Task: estimate the r2SCAN result for Ba2Pt4SnGe3 [P-4m2].
Answer: R(450 nm) 47 %, R(550 nm) 60 %, R(633 nm) 60 % and R(650 nm) 60 %

Q: What does r2SCAN give for YPd₄Ge₁₂ [Im-3]?
A: The R(450 nm) is 64 %, the R(550 nm) is 59 %, the R(633 nm) is 56 % and the R(650 nm) is 57 %.

Q: What does r2SCAN give for Nb₃AuZn [P2₁3]?
A: The R(450 nm) is 59 %, the R(550 nm) is 61 %, the R(633 nm) is 63 % and the R(650 nm) is 64 %.

Q: What does r2SCAN give for YScRhZn [F-43m]?
A: The R(450 nm) is 39 %, the R(550 nm) is 34 %, the R(633 nm) is 39 % and the R(650 nm) is 40 %.

Q: What does r2SCAN give for CrMnAs [P4/nmm]?
A: The R(450 nm) is 42 %, the R(550 nm) is 44 %, the R(633 nm) is 45 % and the R(650 nm) is 45 %.

Task: estimate the r2SCAN result for Pd2PtIn [Pmmn].
Answer: R(450 nm) 53 %, R(550 nm) 59 %, R(633 nm) 62 % and R(650 nm) 63 %

Q: What does r2SCAN give for Nb3WIr4 [Pmmm]?
A: The R(450 nm) is 59 %, the R(550 nm) is 56 %, the R(633 nm) is 52 % and the R(650 nm) is 51 %.

Task: estimate the r2SCAN result for Ca₄Pt₂Cu [R-3m].
Answer: R(450 nm) 50 %, R(550 nm) 59 %, R(633 nm) 54 % and R(650 nm) 52 %

Q: What does r2SCAN give for ScRh2Sn [I4/mmm]?
A: The R(450 nm) is 43 %, the R(550 nm) is 46 %, the R(633 nm) is 48 % and the R(650 nm) is 49 %.

Task: estimate the r2SCAN+rVV10 result for BaCa₃Pt [I4mm].
Answer: R(450 nm) 49 %, R(550 nm) 56 %, R(633 nm) 63 % and R(650 nm) 64 %

Task: estimate the r2SCAN+rVV10 result for La₈SiBi₃Te₄ [R-3m].
Answer: R(450 nm) 34 %, R(550 nm) 33 %, R(633 nm) 31 % and R(650 nm) 31 %

Task: estimate the r2SCAN result for BaMg₅Si₂ [Immm].
Answer: R(450 nm) 58 %, R(550 nm) 55 %, R(633 nm) 52 % and R(650 nm) 51 %

Q: What does r2SCAN give for Ta₃NbMo₈ [Immm]?
A: The R(450 nm) is 60 %, the R(550 nm) is 55 %, the R(633 nm) is 57 % and the R(650 nm) is 58 %.

Q: What does r2SCAN give for Y12Pd5In [Immm]?
A: The R(450 nm) is 51 %, the R(550 nm) is 56 %, the R(633 nm) is 56 % and the R(650 nm) is 57 %.

Q: What does r2SCAN give for SrPt₂SnSb [P4/nmm]?
A: The R(450 nm) is 38 %, the R(550 nm) is 58 %, the R(633 nm) is 56 % and the R(650 nm) is 58 %.

Q: What does r2SCAN give for SrMgRh₄ [F-43m]?
A: The R(450 nm) is 58 %, the R(550 nm) is 67 %, the R(633 nm) is 74 % and the R(650 nm) is 76 %.